Formula & Space group & Theory & Conduction-band effective mass [m_e] \\
\hline
hexagonal BiSF & No. 194 & r2SCAN & 0.34 \\
GaS & R-3m & r2SCAN+rVV10 & 0.52 \\
monoclinic TlZnInCl4 & No. 11 & r2SCAN+rVV10 & 0.56 \\
cubic Sr2CoNbO6 & No. 225 & r2SCAN+U & 0.61 \\
Cs3TmF6 & P-1 & r2SCAN & 0.49 \\
C6H22N2O6P2 & P21/c & r2SCAN+rVV10 & 2.50 \\
trigonal RbTlPbBr6 & No. 149 & r2SCAN+rVV10 & 1.00 \\
Li2Cu2HfS4 & C2/m & r2SCAN & 0.49 \\